We ran PBE+D3(BJ) on a nanosheet of SnGeS₂Se₂ (Pm) (2 layers) and found that its avg. NN distance r_NN is 2.523 angstrom, its distance between the outermost atomic planes is 8.904 angstrom and its mean spacing of neighbouring layers is 5.872 angstrom.
When the HfZrTi₂N₂ (100) surface (Cmmm) (3.5 Å film) is calculated with DFT (PBEsol), the avg. NN distance r_NN is 2.094 angstrom, the separation of the film's two opposite outermost atomic planes is 2.539 angstrom and the shortest nearest-neighbor distance is 2.016 angstrom.
We ran DFT (PBE) on the (100) surface of ZrTiN (Pmn21) (4.8 Å film) and found that its avg. NN distance r_NN is 2.029 angstrom, its separation of the film's two opposite outermost atomic planes is 3.110 angstrom and its shortest nearest-neighbor distance is 1.933 angstrom.
We ran DFT (PBE) on the Nb₃VC₂ (112̄0) surface (P3m1) (4.6 Å film) and found that its avg. NN distance r_NN is 2.057 angstrom, its separation of the film's two opposite outermost atomic planes is 3.026 angstrom and its shortest nearest-neighbor distance is 1.962 angstrom.
We ran PBE+D3(BJ) on a nanosheet of AlVSe₄ (P2/m) (2 layers) and found that its avg. NN distance r_NN is 2.464 angstrom, its distance between the outermost atomic planes is 8.995 angstrom and its mean spacing of neighbouring layers is 5.917 angstrom.
We ran r2SCAN meta-GGA on the GaAlP₂ (112̄0) surface (P3m1) (7.7 Å film) and found that its avg. NN distance r_NN is 2.319 angstrom, its separation of the film's two opposite outermost atomic planes is 6.135 angstrom and its shortest nearest-neighbor distance is 2.291 angstrom.
We ran DFT (PBEsol) on the BaCO₃ (100) surface (C2/m) (10.1 Å film) and found that its avg. NN distance r_NN is 1.558 angstrom, its separation of the film's two opposite outermost atomic planes is 8.585 angstrom and its shortest nearest-neighbor distance is 1.265 angstrom.
We ran DFT (PBEsol) on the GaAl (010) surface (Cm) (7.4 Å film) and found that its avg. NN distance r_NN is 2.785 angstrom, its separation of the film's two opposite outermost atomic planes is 5.837 angstrom and its shortest nearest-neighbor distance is 2.758 angstrom.
When the ZnHgSSe (112̄0) surface (P3m1) (8.3 Å film) is calculated with DFT (PBE), the avg. NN distance r_NN is 2.398 angstrom, the separation of the film's two opposite outermost atomic planes is 6.657 angstrom and the shortest nearest-neighbor distance is 2.274 angstrom.
We ran r²SCAN+D3(BJ) on a sheet of 3R-TaS2 (R3m) (1 layer) and found that its avg. NN distance r_NN is 2.470 angstrom, its distance between the outermost atomic planes is 3.104 angstrom and its cell length a is 3.328 angstrom.
We ran DFT (PBEsol) on the (11-20) surface of Al2PAs (R3m) (9.9 Å film) and found that its avg. NN distance r_NN is 2.371 angstrom, its separation of the film's two opposite outermost atomic planes is 8.496 angstrom and its shortest nearest-neighbor distance is 2.322 angstrom.
When the (010) surface of ZrTiSi2 (Pmc21) (15.3 Å film) is calculated with DFT-LDA, the avg. NN distance r_NN is 2.495 angstrom, the separation of the film's two opposite outermost atomic planes is 14.28 angstrom and the shortest nearest-neighbor distance is 2.358 angstrom.
We ran DFT (PBE) on the Zn₂CdO₃ (100) surface (Cmc2₁) (5.1 Å film) and found that its avg. NN distance r_NN is 1.945 angstrom, its separation of the film's two opposite outermost atomic planes is 3.646 angstrom and its shortest nearest-neighbor distance is 1.867 angstrom.
When the LaAgOS (100) surface (P4/nmm) (4.0 Å film) is calculated with DFT (PBEsol), the avg. NN distance r_NN is 2.362 angstrom, the separation of the film's two opposite outermost atomic planes is 2.692 angstrom and the shortest nearest-neighbor distance is 2.236 angstrom.
When a film with its surfaces parallel to the (101) planes of CaCo₂As₂ (about 11 Å thick (on the ordered crystal's own axes), with Ge for the outermost As) is calculated with DFT (PBEsol), the avg. NN distance r_NN is 2.361 angstrom, the distance between the outermost atomic planes is 10.31 angstrom and the first-neighbor distance from a substitutional site to the film's host atoms is 2.164 angstrom.
When the (11-20) surface of TaNb3C4 (R-3m) (7.9 Å film) is calculated with DFT (PBEsol), the avg. NN distance r_NN is 2.140 angstrom, the separation of the film's two opposite outermost atomic planes is 6.291 angstrom and the shortest nearest-neighbor distance is 2.070 angstrom.
When the Ga₄PAs₃ (112̄0) surface (R3m) (4.0 Å film) is calculated with DFT (PBE), the avg. NN distance r_NN is 2.389 angstrom, the separation of the film's two opposite outermost atomic planes is 2.594 angstrom and the shortest nearest-neighbor distance is 2.312 angstrom.
We ran DFT (PBEsol) on the η2-AlCu (100) surface (8.8 Å film) and found that its avg. NN distance r_NN is 2.452 angstrom, its separation of the film's two opposite outermost atomic planes is 7.340 angstrom and its shortest nearest-neighbor distance is 2.416 angstrom.
When the ZrGe (001) surface (Fm3̄m) (21.6 Å film) is calculated with DFT (PBEsol), the avg. NN distance r_NN is 2.680 angstrom, the separation of the film's two opposite outermost atomic planes is 19.30 angstrom and the shortest nearest-neighbor distance is 2.620 angstrom.
We ran DFT (PBE) on the CsKPtCl₃Br₃ (112̄0) surface (R3m) (7.5 Å film) and found that its avg. NN distance r_NN is 2.638 angstrom, its separation of the film's two opposite outermost atomic planes is 6.815 angstrom and its shortest nearest-neighbor distance is 2.354 angstrom.
When the MgZnO₂ (110) surface (P4/mmm) (4.2 Å film) is calculated with DFT (PBEsol), the avg. NN distance r_NN is 2.109 angstrom, the separation of the film's two opposite outermost atomic planes is 2.250 angstrom and the shortest nearest-neighbor distance is 2.099 angstrom.
When the (11-20) surface of K2PtC2 (P-3m1) (7.8 Å film) is calculated with r2SCAN meta-GGA, the avg. NN distance r_NN is 2.031 angstrom, the separation of the film's two opposite outermost atomic planes is 5.056 angstrom and the shortest nearest-neighbor distance is 1.267 angstrom.
We ran DFT (PBEsol) on the CoTe₂ (010) surface (Pnnm) (18.6 Å film) and found that its avg. NN distance r_NN is 2.492 angstrom, its separation of the film's two opposite outermost atomic planes is 17.38 angstrom and its shortest nearest-neighbor distance is 2.391 angstrom.
When the Cd₄ZnTe₅ (100) surface (Imm2) (9.2 Å film) is calculated with DFT (PBE), the avg. NN distance r_NN is 2.741 angstrom, the separation of the film's two opposite outermost atomic planes is 7.526 angstrom and the shortest nearest-neighbor distance is 2.618 angstrom.